HSE06 predicts that a Cu_{Si} center in diamond cubic Si (charge 0, spin 1/2, about Cs symmetry, nucleus: Si with 3 Si at 2.34 to 2.37 Å and 1 Cu at 2.37 Å, with the most spin, mean of 2 alike) (remark: not the lowest state that a search found; not HSE06's ground state; may be spin-contaminated; sensitive to the k-mesh; rough, as it's sensitive to the k-mesh; the isotropic part lacks core polarization) has a Fermi-contact hyperfine coupling a for silicon-29 of -115 MHz and a silicon-29 dipolar hyperfine coupling constant (A∥ − A_iso)/2 of -27.7 MHz. DD-PBE0 on HSE06 geometries gives a W_{Si} center in 4H-SiC (4H polytype, charge -1, spin 3/2, on the hexagonal site of Si, about C3v symmetry, nucleus: Si with 4 C at 1.85 to 1.90 Å, 3.11 Å from the atom with the most spin, mean of 6 alike) (remark: the isotropic part lacks core polarization) a Fermi-contact hyperfine coupling a for silicon-29 of -17.1 MHz and a silicon-29 dipolar hyperfine coupling constant (A∥ − A_iso)/2 of -0.88 MHz. r²SCAN on HSE06 geometries gives Sn on Si's site next to interstitial F in alpha-quartz SiO2 in P3221 (charge 0, spin 1/2, about C1 symmetry, nucleus: Si with 4 O at 1.60 to 1.62 Å, 3.98 Å from the atom with the most spin) (remark: HSE06, which gave the structure, may spread the hole too far; the isotropic part lacks core polarization) a Fermi-contact hyperfine coupling a for silicon-29 of 1.14 MHz and a silicon-29 dipolar hyperfine coupling constant (A∥ − A_iso)/2 of -0.18 MHz. DD-PBE0 on HSE06 geometries predicts that a Pt_{Si} center in β-Si₃N₄ (charge -1, spin 1/2, about C1 symmetry, nucleus: Si with 4 N at 1.65 to 1.75 Å, 3.09 Å from the atom with the most spin) (remark: the isotropic part lacks core polarization) has a Fermi-contact hyperfine coupling a for silicon-29 of -5.29 MHz and a silicon-29 dipolar hyperfine coupling constant (A∥ − A_iso)/2 of -0.71 MHz.